Calculated properties

(101̄0)-oriented hexagonal EuZnSi surface (space group P6₃/mmc, no. 194), top layer a half layer of Eu, then ZnSi by r²SCAN -> work function 2.26 eV
(001)-oriented tetragonal GdPd₂Ge₂ surface (space group I4/mmm, no. 139), top layer Ge, then 2 Pd by r²SCAN -> work function 4.49 eV
(001)-oriented tetragonal MgTiZn₂ surface (space group P4/mmm, no. 123), top layer 2 Zn, then MgTi by r²SCAN -> work function 4.09 eV
(010)-oriented monoclinic Ca₂AuSi₂ surface (space group C2/m, no. 12), top layer Ca₂AuSi₂, then Ca₂AuSi₂ by r²SCAN -> work function 3.30 eV
Ti5Si4 (space group Pnma), (010) surface, ending in Si over Ti by r²SCAN -> work function 5.07 eV
Ba2Pt2Ag (space group Immm), (011) surface, ending in half a plane of Ag over Pt by r²SCAN -> work function 2.92 eV
ScMgAu2Zn2 (space group P-3m1), (10-10) surface, ending in AuZn over ScMg by r²SCAN -> work function 4.41 eV
(101)-oriented tetragonal Nb₅GaSb₂ surface (space group I4/mcm, no. 140), top layer Nb, then Sb by r²SCAN -> work function 4.07 eV
(0001)-oriented hexagonal LaTaGe₃ surface (space group P6₃/mmc, no. 194), top layer Ta, then LaGe₃ by r²SCAN -> work function 3.13 eV
ZrPtGe (space group Pnma), (210) surface, ending in Ge over Zr by r²SCAN -> work function 4.35 eV
(110)-oriented cubic Gd₂V₂O₇ surface (space group Fd3̄m, no. 227), top layer 2 O, then GdV by r²SCAN -> work function 3.42 eV
(201)-oriented tetragonal Y₃ZrZn₄ surface (space group P4/mmm, no. 123), top layer Zn, then Y, Zn, Y, Zn and Zr by r²SCAN -> work function 3.67 eV